Calculated properties

crystal  symmetry  theory  remark  maximum polar LO phonon wavenumber [1/cm]  measured
ZnIn₂S₄ (zinc indium sulfide)  R3m, rhombohedral  r2SCAN and r2SCAN+rVV10  -  385  -
BaAu2SnSeS3  P1  r2SCAN and r2SCAN+rVV10  -  348  -
MoCu₂Te₄  I4̄2m, tetragonal  r2SCAN and r2SCAN+rVV10  -  278  -
NaY(CO3)F2  Pnma  r2SCAN  -  1653  -
Bi₄Mg₅Ba  P3̄m1, trigonal  r2SCAN and r2SCAN+rVV10  -  242  -
rhombohedral lanthanum oxyfluoride  -  r2SCAN  -  531  -
ZnS  P3m1  r2SCAN  -  343  ZnS (β, F-43m): zone-centre LO phonon = 352 cm⁻¹
Ca₂Si₅N₈  Cc, monoclinic  r2SCAN  -  1135  -
InK₆Te₄Cl  P6₃mc, hexagonal  r2SCAN and r2SCAN+rVV10  -  189  -
MgTiO(BO3)  P21/c  r2SCAN+U and HSE06  -  1468  -
CsMn(CN)3  Fm-3m  r2SCAN+U and HSE06  -  2111  -
Mg2ScO2(BO3)  Pbam  r2SCAN  -  1352  -
ErCrO3  Pnma  r2SCAN+U and HSE06  -  734  -
MnLiAs  P4/nmm, tetragonal  r2SCAN and HSE06  -  409  -
TiCoPr₂O₆  P2₁/c, monoclinic  r2SCAN+U and HSE06  -  681  -
In₂ZnTe₃S  P1, triclinic  r2SCAN and r2SCAN+rVV10  -  307  -
KPuO₅C  P6₃/mmc, hexagonal  r2SCAN and HSE06  -  1543  -
CaSr₅Te₆  C2/m, monoclinic  r2SCAN and r2SCAN+rVV10  -  184  -
Ag3FeF8  P1  PBEsol+U  -  543  -
Nb₂Li₈O₉  P1̄, triclinic  r2SCAN  -  830  -
K2InCl5·H2O  Pnma  r2SCAN  has imaginary modes  3498  -
VNbF₆  Fm3̄m, cubic  r2SCAN+U and HSE06  has imaginary modes  654  -
RbFeCl3·2H2O  Pcca  r2SCAN+U and HSE06  -  3545  -
RuZnSbO₆  P4₂nm, tetragonal  r2SCAN and HSE06  -  792  -